First-principles data

formula & case & theory & remark & shortest bond length Hf-N [Å] & longest bond length Hf-N [Å] & shortest bond length Hf-O (to the surface) [Å] & longest bond length Hf-O (to the surface) [Å] & height above the adsorbate-free surface's top heavy atom [Å] \\
\hline
hydroxylated m-HfO$_{2}$($\bar{1}$11) with terminal and bridging OH coverages of 2.3 and 2.3 nm⁻² & Hf atom (in C6H18HfN3; bonded to 3 N, and to 2 O of the surface) of reacted Hf(NMe2)4 (split into C6H18HfN3 (on Hf and O) and C2H7N (with H from the slab, with no bond to the surface)), at a coverage of 0.76/nm² & r2SCAN+rVV10 & other products may be lower & 2.06 & 2.19 & 1.92 & 2.19 & 0.9 \\